[r²SCAN] Ti₆V₂CN₃ in Cm, no. 8: density of states within about 0.4 eV of the Fermi level = 0.619 states/eV per atom